First-principles data

[r2SCAN+rVV10//rev-vdW-DF2] elementary step CH3CH(CH3)OH* → CH3CH(CH2)OH* + H* on F-covered Ru(0001) with 11.8 preadsorbed F atoms per nm², 1.02 nm² surface supercell (remark: the same calculation in rev-vdW-DF2 missed its lab check on clean surfaces' barriers; the barrier may be too high, as the path starts above the reactants' lowest state): activation energy from the adsorbed reactant = 1.39 eV, transition-state energy relative to that on the clean surface, both referenced to the gas phase = 0.25 eV
[r2SCAN+rVV10//rev-vdW-DF2] reaction Rh(cod)(Cp)* → Rh(cod)* + (Cp)* on Rh(211) precovered with 7.3 CO per nm², 1.78 nm² cell, cod: 1,5-cyclooctadiene (remark: the same calculation in rev-vdW-DF2 missed its lab check on clean surfaces' barriers; an adsorbate's ring lies on the surface, and has nearly left its metal; the slab's lower magnetic state isn't used): activation energy from the adsorbed reactant = 0.07 eV
[optB88-vdW//rev-vdW-DF2] the reaction CH3C(O)2CHC(CH2)O* → CH3C(O)2CHC(CH)O* + H* on Ir(100) (remark: the same calculation in rev-vdW-DF2 missed its lab check): activation energy from the adsorbed reactant = 0.74 eV
[RPBE//rev-vdW-DF2] CN(a) → C(a) + N(a) step on a NiAl(100) slab with Al termination: activation energy from the adsorbed reactant = 1.62 eV